Simulation summary

Task: estimate the r2SCAN+D4 result for the neutral Li interstitial in Cd$_5$S$_2$SeTe$_2$ [Cm] (30-atom cell) (remark: doubtful: the moment doesn't fit the electron count, so bands are partly filled on this k-mesh).
Answer: net spin moment of the cell 0.555 μB and largest spin moment on one atom 0.029 μB

Task: estimate the PET-OMat-S (machine-learned potential) result for the (100) surface of ZrFePdSi2 [I-4m2] (5.8 Å film).
Answer: surface energy 1.92 J/m2

Task: estimate the DFT-LDA result for Ta4AsP3 [C2].
Answer: calculated band gap 0.00 eV

Task: estimate the DFT-LDA result for Zn$_2$Hg$_3$Se$_2$Te$_3$ (11$\bar{2}$0) [R3m] (8.9 Å film) (remark: doubtful: it includes the strain energy of another functional's geometry).
Answer: surface energy 0.36 J/m2